Simulation summary

Crystal & Case & Theory & Remark & Result \\
\hline
Mn substituting for Mo at the tetragonal MoSi$_2$(110)/Ta-terminated WC-type TaN(0001) coincidence interface & substituting on the most open Mo site, one solute atom per 0.71 nm², matched at 4:9 surface cells, rotated by 0.1°, TaN strained by 2.8% and 2.5% & DFT-r2SCAN & not checked against measurements; an idealized interface, with no sites tried inside the TaN & energy of the segregated solute minus that of the solute on a substitutional site in bulk MoSi$_2$ -0.98 eV \\
Cu-on-Mo substitution at the tetragonal-MoSi$_2$(110)/3C-SiC(111) coincidence interface, Si-terminated on the SiC side & substituting for Mo 1.2 Å from the interface plane, one solute atom per 0.71 nm², matched at 4:9 surface cells, rotated by 0.1°, SiC strained by -2% and -2.3% & DFT-r2SCAN & not checked against measurements; an idealized interface, with no sites tried inside the SiC & energy of the segregated solute minus that of the solute on a substitutional site in bulk MoSi$_2$ -1.91 eV \\
P_Si at the (103)[010] symmetric tilt grain boundary in C11b MoSi$_2$ & one solute atom per 0.99 nm² & RPBE & not checked against measurements & min E$_{seg}$ vs. substitutional solute in bulk MoSi$_2$ (E$_{seg}$ < 0: segregation favored) 0.02 eV \\
P substituted for Mo at the coincidence heterointerface between (110)-oriented tetragonal MoSi$_2$ and (0001)-oriented β-Si$_3$N$_4$ & substituting on the most open Mo site, one solute atom per 0.53 nm², matched at 3:1 surface cells, rotated by 29.9°, Si3N4 strained by 3.1% and 2.8% & DFT-r2SCAN & not checked against measurements; an idealized interface, with no sites tried inside the Si3N4 & energy of the segregated solute minus that of the solute on a substitutional site in bulk MoSi$_2$ -4.73 eV \\